Compound, Space group, System, Method, Remark, Result, expt.
YRuIrSi2, I-4m2, -, DFT (PBEsol), -, bulk modulus 179 GPa, -
TaV, Pm-3m, 1 + 1 superlattice, GW (G₀W₀@PBEsol), -, calculated band gap 0.00 eV, -
Sn2S2SeTe, P3m1, "+1% uniaxial strain along [1-100], other dimensions held", r2SCAN+rVV10, -, density of states within about 0.2 eV of the Fermi level 0.182 states/eV per atom, -
BaCrF6, R-3m, -, r2SCAN meta-GGA, -, net moment 0.25 μB/atom, -
CaN12Sr, F222, -, SG4, -, calculated band gap 3.56 eV, -
Pb5S2Se3, I4/mmm, -, r2SCAN+rVV10+SOC, -, volume 27.7 Å³/atom, -
LaAuZn3, I4mm, -, HSE06 hybrid DFT, doubtful: it relaxed to a cell whose proportions differ from the given one's by over 8%, density of states within about 0.2 eV of the Fermi level 0.475 states/eV per atom, -
GaO3Sc, Pcca, -, DFT (PBEsol), -, bulk modulus 123 GPa, -
LaPt2ScZn, I-4m2, "under biaxial strain of +3% in the (001) plane, other dimensions fixed", rMS-RPBEl, -, "density of states within about 0.2 eV of the Fermi level 0.733 states/eV per atom; energy relative to the unstrained cell 22.15 meV/atom; mean in-plane stress, positive in tension 5.402 GPa", -
Cd2MgO3, P-3m1, (0001) plane strained biaxially by +0.75%, M08-HX, -, calculated band gap 5.25 eV, -
Ag6AuLiPt4, I4/mmm, -, HSE06 hybrid DFT, -, lowest optical phonon at the zone centre (negative if imaginary) 45.94 cm⁻¹, -
high-pressure clinoenstatite (MgO3Si), -, (001) plane strained biaxially by -0.75%, PET-OMat-S (machine-learned potential), -, lowest optical phonon at the zone centre (negative if imaginary) 151.6 cm⁻¹, -
FeSi, Pm-3m, -2% biaxial strain in the (110) plane, TM, "doubtful: the average over energy may be far from the value at the Fermi level itself, and can even change the other way", density of states within about 0.2 eV of the Fermi level 0.269 states/eV per atom, -
Hf3GeO8, Pmmm, -, SevenNet-0 (machine-learned potential), -, volume 12.0 Å³/atom, -
Co4Nb3Zn, R-3m, at the lattice parameters of Cr3Co4Zn, r2SCAN meta-GGA, -, density of states within about 0.2 eV of the Fermi level 0.937 states/eV per atom, -
YAgOS, R-3m, -, DFT-LDA, without LO-TO splitting, top optical phonon 489 cm-1, -
GeS4Sn3, Pm, -, r2SCAN+rVV10, -, mean electron mass 0.31 m_e, -
AsB2Sb, P-4m2, -, PET-OMAD-S (machine-learned potential), without LO-TO splitting, top optical phonon 665 cm-1, -
AuCu5Sn2, Amm2, -, MACE-MPA-0 (machine-learned potential), without LO-TO splitting, top optical phonon 175 cm-1, -
AlB2-type B2Sc, -, -, DFT (PBEsol), -, energy of formation -0.89 eV/atom, "formation enthalpy -307 kJ/mol, or -1.061 eV/atom (AlB2 type, solution calorimetry)"
BaRb2Te4Th, P2/m, -, r2SCAN meta-GGA, -, static permittivity 11.4, -
Ge2InO7Y, C2, -, evGW0@r2SCAN, -, calculated band gap 5.47 eV, -
Hg3PtSn8, Pm-3m, -, r2SCAN meta-GGA, -, density 8.788 g/cm³; mean distance to the nearest neighbour 2.887 Å; lattice constant a 6.910 Å; mean distance from the Hg site to its 8 nearest neighbours 3.049 Å, -
Hf3N4V, P-6m2, -, MACE-MPA-0 (machine-learned potential), -, elastic constant C44 108.7 GPa; Poisson's ratio (Hill average) 0.265; longitudinal speed of sound in a polycrystal 5.864 km/s; transverse speed of sound in a polycrystal 3.317 km/s; elastic Debye temperature 494.5 K, -